DFT results

compound  space group  system  theory  remark  formation energy [eV]
WMo3S8  Pmm2  neutral W-on-Mo antisite (site 2 of 3), 24-atom cell, from the pure elements  SCAN  doubtful: it includes the strain energy of another functional's geometry  0.30